Crystal & Case & Functional & Remark & Result \\
\hline
porous carbon-doped oxide (SiCOH) with a methyl-to-silicon ratio of 2:3 (Si27C18O45H54 supercell) & one NO molecule, at the bottleneck of one simulation cell, centered 2.87 Å from the nearest atom of the unperturbed glass, shortest guest–host contact O···H 2.82 Å & PBE0-D3(BJ) on r2SCAN+rVV10 geometries & not checked against measurements; the glass is a bond-switching model; the search can miss sites where the gas takes an electron or reacts; a lower path may be missing; the top is approximate, as no saddle converged & energy barrier for permeation from the gas phase to the highest saddle point on the most favourable path through the glass -0.15 eV; bottleneck energy of the easiest diffusion path through the glass, relative to the most stable site 0.02 eV \\
amorphous hydrogenated silicon carbide (a-SiC:H) containing 42 at.% hydrogen (Si40C44H60 model) & one NO molecule, at the bottleneck of one simulation cell, centered 1.84 Å from the nearest atom of the unperturbed glass, shortest guest–host contact N···H 1.84 Å & r2SCAN+rVV10 & not checked against measurements; the glass is a bond-switching model; the search can miss sites where the gas takes an electron or reacts; for the intact gas, which may also react with the glass & energy barrier for permeation from the gas phase to the highest saddle point on the most favourable path through the glass 1.33 eV; bottleneck energy of the easiest diffusion path through the glass, relative to the most stable site 1.70 eV; permeation-barrier zero-point correction ΔE_ZPE 0.05 eV \\
MgAl2O4 with an amorphous structure & one Kr atom & r2SCAN on r2SCAN+rVV10 geometries & not checked against measurements; a learned potential made the glass; in some cells a lower path may be missing, or the top is approximate, as no saddle converged & activation energy for permeation, from the gas phase to the top of the easiest path through the glass (median of 5 cells) 6.03 eV; activation energy for diffusion, from the most stable site to the top of the easiest path through the glass (median of 5 cells) 4.02 eV \\
amorphous GeSe2 & one CO molecule, at one cell's bottleneck, centred 2.44 Å from the nearest atom of the undisturbed glass, closest contact O to Se 2.87 Å & r2SCAN+rVV10 & not checked against measurements; a learned potential made the glass; what the saddle joins is unconfirmed; the top is approximate, as no saddle converged & energy barrier for permeation from the gas phase to the highest saddle point on the most favourable path through the glass 0.35 eV; bottleneck energy of the easiest diffusion path through the glass, relative to the most stable site 0.60 eV; permeation-barrier zero-point correction ΔE_ZPE 0.04 eV \\
TiSi2O6 with an amorphous structure & one He atom & rev-vdW-DF2 on r2SCAN+rVV10 geometries & not checked against measurements; a learned potential made the glass & activation energy for permeation, from the gas phase to the top of the easiest path through the glass (median of 5 cells) 0.32 eV \\
Y2Si2O7 with an amorphous structure & one Ar atom, at one cell's bottleneck, in a ring of 3 Y, 3 Si and 6 O atoms, centred 1.81 Å from the nearest atom of the undisturbed glass, closest contact Ar to O 2.54 Å & r2SCAN on r2SCAN+rVV10 geometries & not checked against measurements; a learned potential made the glass; bonds of the glass change & energy barrier for permeation from the gas phase to the highest saddle point on the most favourable path through the glass 4.32 eV; bottleneck energy of the easiest diffusion path through the glass, relative to the most stable site 3.74 eV \\
GeS2 with an amorphous structure & one Cl2 molecule, at the bottleneck of one simulation cell, centered 2.57 Å from the nearest atom of the unperturbed glass, shortest guest–host contact Cl···S 2.83 Å & r2SCAN+rVV10 & not checked against measurements; a learned potential made the glass; for the intact gas, which may also react with the glass & energy barrier for permeation from the gas phase to the highest saddle point on the most favourable path through the glass 0.59 eV; bottleneck energy of the easiest diffusion path through the glass, relative to the most stable site 1.35 eV; permeation-barrier zero-point correction ΔE_ZPE 0.02 eV \\
GeSe with an amorphous structure & one Ar atom, at one cell's bottleneck, in a ring of 11 Ge and 5 Se atoms, centred 1.83 Å from the nearest atom of the undisturbed glass, closest contact Ar to Se 3.00 Å & r2SCAN on r2SCAN+rVV10 geometries & not checked against measurements; a learned potential made the glass; the top is approximate, as no saddle converged & energy barrier for permeation from the gas phase to the highest saddle point on the most favourable path through the glass 1.70 eV; bottleneck energy of the easiest diffusion path through the glass, relative to the most stable site 1.29 eV \\
La2Si2O7 with an amorphous structure & one Ne atom, at one cell's bottleneck, in a ring of 3 La, 1 Si and 4 O atoms, centred 1.3 Å from the nearest atom of the undisturbed glass, closest contact Ne to O 2.42 Å & r2SCAN+rVV10 & not checked against measurements; a learned potential made the glass; bonds of the glass change & energy barrier for permeation from the gas phase to the highest saddle point on the most favourable path through the glass 1.37 eV; permeation-barrier zero-point correction ΔE_ZPE 0.03 eV \\
Nb2O5 with an amorphous structure & one H2O molecule, at the bottleneck of one simulation cell, centered 2.38 Å from the nearest atom of the unperturbed glass, shortest guest–host contact H···O 1.65 Å & r2SCAN+rVV10 & not checked against measurements; a learned potential made the glass; bonds of the glass change; for the intact gas, which may also react with the glass; a lower path may be missing & energy barrier for permeation from the gas phase to the highest saddle point on the most favourable path through the glass -0.41 eV; bottleneck energy of the easiest diffusion path through the glass, relative to the most stable site 1.10 eV; permeation-barrier zero-point correction ΔE_ZPE 0.10 eV \\
borosilicate glass (BSG) with 4 B atoms per 15 Si atoms (Si30B8O72 cell) & one NH3 molecule, at one cell's bottleneck, in a ring of 7 Si, 1 B and 8 O atoms, centred 2.19 Å from the nearest atom of the undisturbed glass, closest contact H to O 2.04 Å & r2SCAN on r2SCAN+rVV10 geometries & not checked against measurements; the glass is a bond-switching model; a lower path may be missing & energy barrier for permeation from the gas phase to the highest saddle point on the most favourable path through the glass 1.07 eV; bottleneck energy of the easiest diffusion path through the glass, relative to the most stable site 1.92 eV \\